We ran PBEsol on the La-Pd-Cu compound La2Pd2Cu [Cmmm] and found that its volume is 22 Å³ per atom.
When Ba2Sr2SbBiO [I4mm] (1/1 SL) is calculated with r2SCAN, the volume is 35 Å³ per atom.